transition-state theory on optB88-vdW//r²SCAN+rVV10 predicts that the reaction N-H* + Si(nPr)Cl3 → N-Si(nPr)Cl2* + HCl (Si(nPr)Cl3 = trichloro(propyl)silane) on amorphous Si<sub>3</sub>N<sub>4</sub> film surface with NH<sub>2</sub> and NH site densities of 4.3 and 4.3 nm⁻², respectively (1.16 nm² periodic slab, gas held at 10 Pa) (remark: r2SCAN+rVV10 missed its lab check on sticking probabilities; its edge-sharing tetrahedra may be unusually reactive; one patch of a glass that a learned potential made; the slab has a lower form) has an activation energy of the reaction from the adsorbed state, from the local Arrhenius slope at 250 °C of 0.56 eV, a lg(k/s⁻¹) for the reaction starting from the adsorbed state, 250 °C of 5.1, a log10 of the reverse rate constant in s⁻¹ at 250 °C of 8.4 and a decadic logarithm of the reaction probability per incident molecule at 250 °C of -5.5.